{"compound": "Rb2In2Br3F3", "space_group": "R3m", "method": "PET-MAD-S 1.6 (machine-learned potential)", "atomic volume [Å³ per atom]": 27.3}
{"compound": "SnSb2Te4", "space_group": "R-3m", "system": "2D slab, number of layers: 1", "method": "LAK", "remark": "doubtful: it includes the strain energy of another functional's geometry", "enthalpy of formation [eV atom⁻¹]": -0.05}
{"compound": "ordered GaP0.5As0.5", "space_group": "P3m1", "system": "(11-20) face, 5.9 Å thick film", "method": "HSE06@PBE", "valence band maximum below the vacuum level [eV]": 5.84}
{"compound": "HfSeTe", "space_group": "P3m1", "system": "2D slab, 2L", "method": "PBE", "electronic DOS in a window of about ±0.2 eV centered on the Fermi energy [states/eV per atom]": 0.209}